Computed values

Compound, Method, Grain boundary segregation free energy [eV], Strongest segregation energy [eV], Change in crystal volume due to one solute atom [Å³]
Bi-doped Ni at 600 K, r2SCAN meta-GGA, -1.13, -1.53, 12.6
I-doped Al at 600 K, r2SCAN meta-GGA, -1.79, -2.25, 18.7
Fe in Ni at 600 K, r2SCAN meta-GGA, -0.107, -0.100, 1.21
Rh-doped Cu at 600 K, r2SCAN meta-GGA, -0.129, -0.247, 2.98
N in Ag at 750 K, r2SCAN meta-GGA, -0.194, -0.578, 11.4
K in Cu at 650 K, r2SCAN meta-GGA, -1.81, -1.99, 16.7
F-doped Cu at 800 K, r2SCAN meta-GGA, -0.884, -1.23, 0.606
Bi-doped Ag at 900 K, r2SCAN meta-GGA, -0.262, -0.623, 12.8
Tc in Cu at 550 K, r2SCAN meta-GGA, -0.297, -0.410, 4.33
I-doped Cu at 600 K, r2SCAN meta-GGA, -1.27, -1.49, 16.4
B in Cu at 550 K, r2SCAN meta-GGA, -1.47, -1.69, 10.3
La-doped Cu at 600 K, r2SCAN meta-GGA, -1.91, -2.42, 22.4
Ba in Cu at 500 K, r2SCAN meta-GGA, -2.28, -2.83, 25.4
Na-doped Cu at 550 K, r2SCAN meta-GGA, -0.758, -0.889, 7.10
Hg-doped Cu at 550 K, r2SCAN meta-GGA, -0.535, -0.887, 9.76
Al-doped Cu at 700 K, r2SCAN meta-GGA, -0.141, -0.232, 2.64
Mn-doped Cu at 550 K, r2SCAN meta-GGA, -0.234, -0.346, 3.48
Fe-doped Cu at 550 K, r2SCAN meta-GGA, -0.140, -0.138, 1.30
Cr in Cu at 550 K, r2SCAN meta-GGA, -0.311, -0.399, 3.88
Ba-doped Al at 850 K, r2SCAN meta-GGA, -2.18, -3.55, 32.8